ZrNF (space group P-43m)
functional: SevenNet-0 (machine-learned potential)
energy relative to the F-43m order: -138.8 meV/atom

tetragonal ScAuGe (space group P4₂22, tetragonal)
functional: WC
remark: doubtful: it includes the strain energy of another functional's geometry
energy relative to the F-43m order: 417.1 meV/atom

tetragonal BaPbTiSnO₆ (space group P4/nmm, tetragonal)
functional: PBE0
remark: doubtful: it includes the strain energy of another functional's geometry
energy relative to the F-43m order: -1.021 meV/atom

tetragonal ordered In₀.₅Al₀.₅Sb (space group P4̄m2, tetragonal)
functional: DFT (PBE)
remark: doubtful: it includes the strain energy of another functional's geometry
energy relative to the F-43m order: -7.292 meV/atom

cubic LiAuSb (space group P4̄3m, cubic)
functional: DFT-LDA
remark: doubtful: it includes the strain energy of another functional's geometry
energy relative to the F-43m order: 97.34 meV/atom

tetragonal LiZnN (space group P4/nmm, tetragonal)
functional: SCAN
remark: doubtful: it includes the strain energy of another functional's geometry
energy relative to the F-43m order: 89.53 meV/atom

tetragonal CsRbNaScF₆ (space group P4/nmm, tetragonal)
functional: DFT (PBEsol)
energy relative to the F-43m order: -2.228 meV/atom

tetragonal NaBaZrBiO₆ (space group P4/nmm, tetragonal)
functional: r2SCAN meta-GGA
energy relative to the F-43m order: -3.303 meV/atom